compound & symmetry & system & method & remark & d$_{min}$(N-Pd) [Å] \\
\hline
palladium & Fm-3m & nitrogen interstitial ($\mathrm{N_{i}}$), another low site, N next to 6 Pd, 1.96 Å from the nearest ideal Pd site & r²SCAN & run without spin, though r2SCAN would give the crystal moments & 2.03 \\